Simulation summary

the gas-phase abstraction Pt(CH3)2(cod) + H → Pt(cyclo[CH2CH2CHCHCH2CHCHCH])(CH3)2 + H2, cod: 1,5-cyclooctadiene
functional: ωB97X-D3(BJ)
reaction entropy at 298 K and 1 bar: 31.9 J/(mol K)
zero-point contribution to the reaction enthalpy: -10.8 kJ/mol

orthorhombic nickel monosilicide (NiSi) (space group Pnma), free-standing wire, 1.5 nm across and running along [100],, Ni38Si38 per period, 76 atoms in total
functional: r²SCAN
share of the bulk's bonds lost in the ideal cut (bonds of up to 2.72 Å): 14 %
share of undercoordinated atoms in the ideal cut: 47 %

methylated a-SiO2 (SiOCH model) with 2.8 Si-CH3 and 1.4 OH per nm², reaction imidazole → N2C3H3* + H* (by N-H scission, opening one of the surface's Si-O bonds), supercell area of 1.45 nm²
functional: r2SCAN+rVV10
remark: one patch of a glass that a learned potential made; the slab may have a lower form
length of the new H-O bond in the product: 0.97 Å
length of the new N-Si bond in the product: 1.78 Å

free-standing (010) slab of antipolar orthorhombic (Pbca) HfO2 with 6 cation layers, indexing cell 10.0 Å × 5.2 Å × 5.0 Å, H2O uptake of 5 per 50 Å² per side
functional: one-shot HSE06 on r2SCAN+rVV10 orbitals and geometries
remark: not checked against measurements; some molecules are loosely bound and turn easily; sensitive to the arrangement of H; the k-mesh can miss a band edge
ionisation energy (mean of both faces): 6.74 eV
electron affinity (mean of both faces): 0.80 eV
calculated band gap (counting any surface states): 5.94 eV

a shorted capacitor of polar (Pca21) Hf0.5Zr0.5O2 (001) between Mo(110) electrodes, 8 cation planes thick, ordered alloy, bcc Mo strained to fit the film, abrupt single-domain model, polarization counted from cubic fluorite, with La in place of all the outermost cations and 1/2 O removed for each outermost cation at its top interface, polarized toward the top interface, at the interface that the polarization points toward
functional: r2SCAN+rVV10
remark: not checked against measurements; the film reconstructed here
distance from the film's outermost cations to the electrode's first plane: 2.88 Å
buckling of the electrode's first plane: 0.31 Å
Bader charge of the nearer half of the electrode: -1.02 e/nm²
mean Bader charge of the film's outermost O: -1.29 e
greatest height of the film's O beyond its outermost cations: 1.30 Å

zinc oxide (ZnO), Cr(Zn) defect, chemical potentials referenced to the elemental phases
functional: HSE06
remark: a hybrid suits this metal reservoir poorly; not checked against measurements
formation energy with Fermi level in mid gap: -1.32 eV
most stable charge with Fermi level in mid gap: 2 e
formation energy with Fermi level at valence band top (charge +2): -3.87 eV
formation energy with Fermi level at valence band top (charge +1): -2.37 eV

gallium nitride (GaN), (Sc(Ga) + V(N)) complex, net spin moment: 1 μB for charge +2, 0 μB for charge +1
functional: r²SCAN
remark: one charge would lose its carrier to a band; such barriers missed their lab check, and real ones can be far lower
classical capture barrier from the configuration-coordinate curves (electron capture at charge +2): 0.88 eV
classical capture barrier from the configuration-coordinate curves (hole capture at charge +1): 0.25 eV

TiN(111) covered by 2/3 ML O + 1/3 ML OH, both on the N sites that continue the bulk lattice, Br atom (bonded to Hf; accepting an H bond from O; one of 4 alike) of intact adsorbed HfBr4, coverage 1.08 × 10¹⁴ cm⁻²
functional: r2SCAN ΔSCF on r2SCAN+rVV10 geometries
remark: not checked against measurements; an idealized termination
core-level Br 3d5/2 binding-energy shift (relative to Br bonded to Hf in gaseous HfBr4, after adding the adsorbate-free surface's work function): -3.73 eV
initial-state part of the Br 3d5/2 shift (relative to Br bonded to Hf in gaseous HfBr4, after adding the adsorbate-free surface's work function): -2.27 eV
final-state (screening) part of the Br 3d5/2 shift (relative to Br bonded to Hf in gaseous HfBr4, after adding the adsorbate-free surface's work function): -1.46 eV

free-standing ZrO2 slab (parent phase: polar orthorhombic Pca21, orientation: (100), cation layers: 6), polar axis along c, 1 HCl adsorbed on each surface per 26 Å² cell
functional: r2SCAN+rVV10
remark: not checked against measurements
effective coordination number in cation layer 1 (counted from the surface, mean of both faces): 6.0
effective coordination number in cation layer 2 (counted from the surface, mean of both faces): 6.5
effective coordination number in cation layer 3 (counted from the surface, mean of both faces): 6.6

amorphous form of Ga2O3, interstitial H (charge 0; as H on metal; nearest metals Ga at 1.8 Å, Ga at 2.2 Å, Ga at 2.6 Å, Ga at 2.8 Å and Ga at 3.4 Å)
functional: r²SCAN
remark: not checked against measurements; a learned potential made the glass; this form is never the stable one in HSE06
standard deviation of the whole ESR pattern from In, Ga and H hyperfine splittings: 19.0 mT
standard deviation of the whole ESR pattern from In, Ga and H hyperfine splittings (without the nucleus that adds most): 8.8 mT
participation ratio of the spin (as a share of a cell of about 180 atoms): 0.019

gas-phase protolysis Pt(MeCp)(CH3)3 + HCOOH → Pt(HCOO)(MeCp)(CH3)2 + CH4
functional: transition-state theory with Eckart tunneling on PBE0-D3(BJ)//ωB97X-D3(BJ)
remark: the same calculation in ωB97M-V missed its lab check on rates
log10 of the rate constant in cm³ molecule⁻¹ s⁻¹ (100 °C, high-pressure limit): -35.3
log10 of the rate constant in cm³ molecule⁻¹ s⁻¹ (200 °C, high-pressure limit): -31.1
log10 of the rate constant in cm³ molecule⁻¹ s⁻¹ (300 °C, high-pressure limit): -28.3
log10 of the rate constant in cm³ molecule⁻¹ s⁻¹ (400 °C, high-pressure limit): -26.3

Σ3 (112) symmetric tilt grain boundary about the [1-10] axis in CsCl-type NiAl, with Si substituting for Ni, solute concentration per unit boundary area: 1.24 nm⁻²
functional: r²SCAN
shortest Si-Ni distance: 2.23 Å
shortest Si-Al distance: 2.49 Å
expansion normal to the boundary, relative to the clean one: 0.03 Å

diamond (carbon), (V(C) + V(C)) complex, net charge 0, spin quantum number 1, approx. C2 local symmetry
functional: r2SCAN on HSE06 geometries
remark: such values missed their lab check; the ground state is unsure; may be spin-contaminated; not corrected for spin contamination
zero-field splitting D (spin-spin part only): 4368 MHz
size of the zero-field splitting E (spin-spin part only): 497 MHz

elementary step cyclo[CH2CH2CH2CHCH]* → cyclo[CH2CH2CHCHCH]* + H* on the Al/Rh-terminated RhAl(110) surface
functional: harmonic transition-state theory on rev-vdW-DF2
remark: this method missed its lab check on barriers
log10 of the forward rate constant in s⁻¹ (200 °C): 5.9
log10 of the forward rate constant in s⁻¹ (300 °C): 7.2
log10 of the forward rate constant in s⁻¹ (400 °C): 8.2
log10 of the backward rate constant in s⁻¹ (300 °C, per site at unit coverages): 6.9
log10 of the reaction probability per collision from the gas (300 °C): -0.5

H-decorated O vacancy near the interface of amorphous HfO2 on amorphous In3GaZn2O8, distance from interface 1 into the amorphous In3GaZn2O8: 0.5 Å
functional: TASK
remark: one site in one model; a metastable level in HSE06; the passivant doesn't stay bonded at the defect; the same calculation in HSE06 missed its lab check
transition level above valence band of amorphous In3GaZn2O8 (+3/+2): 1.37 eV
transition level above valence band of amorphous In3GaZn2O8 (+2/+1): 0.26 eV

the gas-phase ion-pair formation e⁻ + CH2FCF3 → CF3CH2⁺ (rearranged) + F⁻ + e⁻, parent molecule: 1,1,1,2-tetrafluoroethane
functional: CCSD(T)//ωB97X-D3(BJ)
remark: not checked against measurements
thermochemical threshold energy at 0 K: 10.37 eV

surface-bound SiF3N(CH3)2 on silicon-terminated tetragonal WSi2(112)
functional: rev-vdW-DF2
zero-point energy change on adsorption: 0.04 eV
net Bader charge on the adsorbate: -0.05 e
work function change on adsorption (one adsorbate per 1.24 nm²): -0.77 eV
highest harmonic wavenumber of the adsorbate: 3031 cm-1

slab model of the orthorhombic Pbcn Hf0.5Zr0.5O2 (100) surface (free-standing, 6 cation layers), indexed with a = 4.9 Å, b = 5.7 Å, c = 5.2 Å, alternating Hf/Zr layers, coverage of 2 H2O per 30 Å² surface cell on each side
functional: r2SCAN+rVV10
remark: not checked against measurements
surface stress along the cell's 5.21 Å edge (positive if tensile): -1.68 N/m
surface stress perpendicular to the cell's 5.21 Å edge (positive if tensile): -0.28 N/m
magnitude of the shear surface stress along the cell's 5.21 Å edge: 0.07 N/m

zinc blende GaN co-doped with 8.33% Mg and 8.33% Hf on the cation sites, no applied stress, one SQS realization with cell contents Ga40Mg4Hf4N48
functional: HSE06 on r2SCAN+rVV10 geometries
remark: this method missed its lab check
calculated band gap (counting any defect levels): 2.90 eV

the gas-phase dissociation FeCpH(CO)2 → FeCpH(CO) + CO
functional: r2SCAN-D4//ωB97X-D3(BJ)
remark: not checked against measurements
bond dissociation energy at 0 K: 2.27 eV

amorphous form of In2O3, O atom (bonded to 3 In; 3.41 Å from the defect) at an O vacancy holding one H (charge +1; as H on metal; the missing O was bonded to 4 In; nearest metals In at 2.0 Å, In at 2.1 Å, In at 2.4 Å, In at 2.4 Å and In at 3.7 Å)
functional: HSE06 on r2SCAN geometries
remark: such values missed their lab check; a learned potential made the glass
quadrupole coupling C_Q of ¹⁷O: 3.94 MHz

orthorhombic hafnium monosilicide (HfSi) (space group Pnma), chlorine displaced off-center from the hafnium lattice site
functional: r2SCAN + defect scattering theory
remark: not checked against measurements; only the initial slope, as a whole at.% may add far less; spin-orbit coupling would change it
residual resistivity in the dilute limit (averaged over directions): 85.0 μΩ cm per at.%
residual resistivity in the dilute limit (along a): 86.5 μΩ cm per at.%
residual resistivity in the dilute limit (along b): 77.6 μΩ cm per at.%
residual resistivity in the dilute limit (along c): 90.8 μΩ cm per at.%

Ir(111)/PtSi(010) interface (fcc/MnP structure), bottom layer named first, 15:3 surface-cell coincidence, residual strain ≤ 2.9%, close-packed rows at 4° to those of the preceding crystal
functional: PBEsol + spin-orbit coupling + Landauer transport
remark: the same calculation in r2SCAN missed its lab check on sharp joins of pure metals; an idealized interface
specific resistance: 1.86 fΩ m²
mean electron reflection probability (incident from the lower Ir): 83.3 %
mean electron reflection probability (incident from the upper PtSi): 27.1 %
Landauer conductance per area: 0.2963 ×10¹⁵ S/m²

amorphous form of InGaZnO4, O atom (bonded to 1 In, 1 Ga and 1 Zn; 3.16 Å from the defect) at interstitial H (charge +1; as a hydroxyl; nearest metals Ga at 2.4 Å, Ga at 2.7 Å, Zn at 2.7 Å, Ga at 2.8 Å and Ga at 3.2 Å)
functional: r²SCAN
remark: such values missed their lab check; a learned potential made the glass; includes a lasting rearrangement of the glass
quadrupole coupling C_Q of ¹⁷O: 5.22 MHz
field-gradient asymmetry η: 0.67

gas-phase reaction Ir(acac)(CO)2 → Ir(CO)2 + acac, acac: acetylacetonate
functional: a collision-limit estimate on ωB97M-V//PBE0-D3(BJ) with Lindemann falloff
remark: not checked against measurements; spin-orbit coupling is treated only roughly
log10 of an upper bound on the rate constant in s⁻¹ (300 °C, in 100 Pa of N2): -17.4

Ru(0001) slab with a (2×2) O_hcp adlayer at ¼ ML and 7.9 added F adatoms per nm², removal of one surface atom as RuF(g), cell area 1.01 nm²
functional: r2SCAN+rVV10
remark: not checked against measurements; an upper bound
removal energy (at the easiest site found, with any ligands taken from the surface): 6.97 eV

Al(C2H5)2(EtCp) adsorbed on Al/Co-terminated CoAl(110)
functional: rev-vdW-DF2
remark: this method missed its lab check on binding energies
harmonic free energy of adsorption at 10 Pa (200 °C): -1.43 eV
harmonic free energy of adsorption at 10 Pa (300 °C): -1.08 eV
harmonic free energy of adsorption at 10 Pa (400 °C): -0.74 eV

Σ43 (335)[1-10] symmetric tilt grain boundary in rock-salt HfN
functional: r²SCAN
remark: not checked against measurements
work of separation to the crystal's plain, relaxed faces: 3.09 J/m²
work of cleaving the perfect crystal on the boundary's planes: 4.93 J/m²

non-crystalline Ga-Zn oxide of metal composition Ga:Zn = 5:1, O atom (neighbours Ga at 1.81 Å (which has 4 O), Ga at 1.84 Å (4 O), Ga at 2.12 Å (5 O); H at 2.09 Å; 2.09 Å from the defect) at interstitial H (charge 0; as H on metal; nearest metals Ga at 2.0 Å, Ga at 2.1 Å, Ga at 2.3 Å, Ga at 2.5 Å and Ga at 3.0 Å)
functional: HSE06 on r2SCAN geometries
remark: a learned potential made the glass; this form is never the stable one in HSE06
net s spin on the atom (in its PAW sphere): 0.006 electrons
net p spin on the atom (in its PAW sphere): 0.122 electrons

amorphous TiO2 with 4.1 OH per nm², reaction O-H* + HfCl4 → O-HfCl3* + HCl at a full inhibitor layer of 3-hexyne (bound by hexyne + H* → C6H11*; 2.7 per nm²), 1.46 nm² cell, gas at 10 Pa
functional: transition-state theory on HSE06-D3(BJ)//r2SCAN+rVV10
remark: not checked against measurements; a higher saddle may lie on the way; an unconfirmed saddle; one patch of a glass that a learned potential made; the rate leaves out the wait in a deeper state, so may be far too fast; with estimated vibrations
Arrhenius activation energy of the reaction from the adsorbed state (250 °C): 0.88 eV
log10 of the rate constant of the reaction from the adsorbed state in s⁻¹ (250 °C): 4.6
log10 of the reverse rate constant in s⁻¹ (250 °C): 12.7
log10 of the reaction probability per collision (250 °C): 0.0

reaction Ti(CH3CH(CH3)O)4(g) + Si2H6(g) → TiSi2(s) + 4 CH3C(CH3)O(g) + 5 H2(g)
functional: ωB97M(2) with measured sublimation enthalpies and rev-vdW-DF2's formation energy of the solid
remark: the same calculation in ωB97M-V missed its lab check
reaction enthalpy at 298 K: 4.18 eV

bare CaO(100), reaction Ca(Me2amd)* + H(Me2amd)(g) → Ca(Me2amd)2* + H* (on O) (Me2amd = N,N'-dimethylacetamidinate) at a top Ca atom (originally bonded to 5 O), 1.37 nm² cell
functional: RPBE//r2SCAN+rVV10
remark: not checked against measurements; a state may be metastable
reaction energy of the ligand's uptake: 0.22 eV